Interstitial F in alpha-SnO (space group P4/nmm) was studied in DD-RSH-CAM, where its nearest-neighbour F–Sn distance, charge state +1 equals 1.92 Å and its nearest-neighbour F–Sn distance, charge state -1 equals 2.25 Å.